r2SCAN on HSE06 geometries predicts that the N–Ge complex (N_{O}–Ge_{Zr}) in monoclinic ZrO2 (No. 14) (charge 0, spin 1/2, on the O site with 3 Zr at a mean 2.09 Å, about C1 symmetry, nucleus: Zr with 6 O at 2.05 to 2.31 Å and 1 N at 2.25 Å, 2.25 Å from the atom with the most spin) (remark: this charge is never the stable one; the isotropic part is numerically unsure by about 3 MHz; the isotropic part lacks core polarization; in a test radical the isotropic part was over 25% off the all-electron value) has an isotropic ⁹¹Zr hyperfine coupling a of 14.5 MHz.
PBEsol on HSE06 geometries gives O on As's site next to Te on As's site in zinc-blende GaAs (F-43m) (charge +1, spin 1/2, about C1 symmetry, nucleus: As with 4 Ga at 2.42 to 2.46 Å, 2.46 Å from the atom with the most spin) (remark: this charge is never the stable one) a quadrupole coupling eQVzz/h of ⁷⁵As of -19.8 MHz and a net spin on the atom (in its Voronoi cell) of 0.047 electrons.
harmonic transition-state theory on rev-vdW-DF2 predicts that the reaction BH3* → BH2* + H* on Ru(10-15) precovered with 11.8 B per nm² (1.35 nm² cell) (remark: this method missed its lab check on clean surfaces' barriers) has a log10 of the forward rate constant in s⁻¹ (200 °C) of 11.9, a log10 of the forward rate constant in s⁻¹ (300 °C) of 12.2, a log10 of the forward rate constant in s⁻¹ (400 °C) of 12.4, a log10 of the backward rate constant in s⁻¹ (300 °C, per site at unit coverages) of 10.1 and a log10 of the reaction probability per collision from the gas (300 °C) of 0.0.
HSE06-D3//r2SCAN+rVV10 predicts that EtSH adsorbed on bare anatase TiO2(001) (coverage 0.78 per nm², reacted: split into C2H5S (on Ti) and H (on O), 1 S-H bond opened) (remark: not checked against measurements; the real surface's reconstruction is left out; the surface is metastable, as it has a lower form; other products may be lower) has a reactive adsorption energy from the gas (negative if exothermic) of -2.09 eV.
HSE06 gives the vacancy–Si complex (Vac_{B}–Si_{As}) in cubic BAs (No. 216) (ground-state configuration in each charge state) (remark: not checked against measurements) a lowest principal value of the elastic dipole (positive if it expands the crystal) (charge 0) of -5.1 eV, a middle principal value of the elastic dipole (positive if it expands the crystal) (charge 0) of 0.0 eV and a highest principal value of the elastic dipole (positive if it expands the crystal) (charge 0) of 0.0 eV.
ωB97M-V//ωB97X-D3(BJ) gives the reactant complex of the gas-phase silylation Ru(Me-amd)2(CO)2 + SiH2Cl2 → Ru(Me-amd)(SiHCl2)(CO)2 + HMe-amd (singlet; HMe-amd: N,N'-dimethylacetamidine, Me-amd: N,N'-dimethylacetamidinate) (remark: not checked against measurements) an enthalpy at 298 K relative to the separated reactants of -24.8 kJ/mol.
r²SCAN gives substitutional In on the Ru site in Ru2Al3 (No. 139) a Bader charge of In of -0.67 e, a magnetic moment of In of 0 μB, a relaxation volume of 10.0 Å³, a shortest In-Al distance of 2.73 Å and a shortest In-Ru distance of 2.82 Å.
r2SCAN on r2SCAN+rVV10 geometries predicts that the reaction Si-O + HBr → Si-Br + H-O of one molecule with one Si-O bond in BPSG (Si28B6P4O75 model, Si:B:P = 14:3:2) (representative scissile bond of 1.61 Å, attacked Si center 4-fold coordinated by O, departing O 2-fold by Si with a bond angle of 150°) (remark: barely checked against measurements; the glass is a bond-switching model; probably about 0.2 eV too low, to judge by coupled cluster on molecules) has a transition-state energy (relative to the free gas and the empty glass) of 2.07 eV and an activation barrier (from the molecule's lowest state beside the bond) of 2.12 eV.